Calculated properties

compound  symmetry  theory  full-core-hole (FCH) N 1s photoabsorption cross section at the lowest-energy peak [Mb]  full-core-hole first-peak position in N 1s XAS [eV]  N K-edge energy at the first inflection point (full core hole) [eV]  position of the nitrogen K-edge absorption maximum in the full core-hole (FCH) approximation [eV]
ClN2Rb2  No. 12  r2SCAN, with a whole hole  4.207  399.1  398.6  399.1